Computed values

Q: What does TASK give for V_O near an interface of HfO2/SiO2/Si(110) (1.2 Å deep in a-SiO2 from interface 1 with the top (110) surface of Si, 2-fold Si-coordinated site) (remark: one site in one model; one charge is only metastable; a charge may be bound only by the small cell; the same calculation in HSE06 missed its lab check)?
A: The defect level (-1/-2) above E_V of silicon is 1.74 eV.

Q: What does hybrid DFT (HSE06) give for interstitial O in the HfO2/Si(001) interface region (7.1 Å into the amorphous HfO2 from interface 2, the lower (001) face of Si against HfO2, bonded to 2 Hf + 1 O at charge 0, bonded to 3 Hf at charge -2) (remark: one site in one model; one charge is only metastable; includes a wider rearrangement of the stack; not converged with the cell's size; its depth differs with its charge; this method missed its lab check)?
A: The defect level (0/-2) above E_V of silicon is -1.17 eV, the CTL (0/-2) depth below the Si CBM is 2.30 eV, the (0/-2) charge transition level above the VBM of amorphous HfO2 is 1.45 eV and the conduction band minimum of amorphous HfO2 minus the (0/-2) charge transition level is 4.10 eV.

Q: What does hybrid DFT (HSE06) give for a Si monovacancy near the interface between Si4O5N2 and Si(001) (3.3 Å on the Si side of interface 2, site bonded to 4 Si atoms) (remark: one site in one model; one charge is only metastable; includes a wider rearrangement of the stack; the carrier is trapped on other atoms nearby; its rebonding leaves an atom further out short of a bond; not converged with the cell's size; this method missed its lab check)?
A: The defect level (+2/+1) above E_V of silicon is -0.21 eV, the CTL (+2/+1) depth below the Si CBM is 1.33 eV, the (+2/+1) charge transition level above the VBM of amorphous Si4O5N2 is 2.00 eV and the conduction band minimum of amorphous Si4O5N2 minus the (+2/+1) charge transition level is 4.01 eV.

Task: estimate the HISS result for interstitial H near the interface of SiO2 on Si(001) (model 2) (0.1 Å into the Si from interface 1, bonded to 2 Si at charge +1, bonded to 1 Si at charge -1) (remark: one site in one model; includes a wider rearrangement of the stack; its rebonding leaves an atom further out short of a bond; its depth differs with its charge; the same calculation in HSE06 missed its lab check).
Answer: defect level (+1/-1) above E_V of silicon 1.01 eV

Q: What does HISS give for Si-site S complexed with H in the vicinity of the Si(001)–Si3N4 interface (in the silicon, 3.3 Å away from interface 1) (remark: one site in one model; a metastable level in HSE06; the same calculation in HSE06 missed its lab check)?
A: The defect level (+3/+2) above E_V of silicon is 0.33 eV.

Task: estimate the HISS result for interstitial H in the Al2O3/Si(001) interface region (interface 2, Al2O3 against the lower (001) face of Si, 7.9 Å into the Si, bonded to 2 Si when charged +1, to 1 Si when charged -1) (remark: one site in one model; a metastable level in HSE06; the same calculation in HSE06 missed its lab check).
Answer: defect level (0/-1) above E_V of silicon 0.99 eV

Q: What does hybrid DFT (HSE06) give for a Si monovacancy near the interface between Si2N2O and Si(001) (2.3 Å on the Si side of interface 1, site bonded to 4 Si atoms) (remark: one site in one model; a nearby site is lower; a lower state of another sort isn't counted; includes a wider rearrangement of the stack; not converged with the cell's size; this method missed its lab check)?
A: The defect level (+2/+1) above E_V of silicon is 0.07 eV, the CTL (+2/+1) depth below the Si CBM is 1.06 eV, the (+2/+1) charge transition level above the VBM of amorphous Si2N2O is 1.56 eV and the conduction band minimum of amorphous Si2N2O minus the (+2/+1) charge transition level is 3.44 eV.

Q: What does hybrid DFT (HSE06) give for H_i near the interfaces of the Hf0.5Zr0.5O2/SiO2/Si(001) stack (2.3 Angstrom into the amorphous Hf0.5Zr0.5O2 layer from interface 2, the first SiO2–Hf0.5Zr0.5O2 interface, bonded to 1 O at charge +1, to 2 Hf at charge -1) (remark: one site in one model; includes a wider rearrangement of the stack; not converged with the cell's size; this method missed its lab check)?
A: The defect level (+1/-1) above E_V of silicon is 0.98 eV, the CTL (+1/-1) depth below the Si CBM is 0.15 eV, the (+1/-1) charge transition level above the VBM of amorphous SiO2 is 4.45 eV, the conduction band minimum of amorphous SiO2 minus the (+1/-1) charge transition level is 3.02 eV, the (+1/-1) charge transition level above the VBM of amorphous Hf0.5Zr0.5O2 is 4.12 eV and the conduction band minimum of amorphous Hf0.5Zr0.5O2 minus the (+1/-1) charge transition level is 1.19 eV.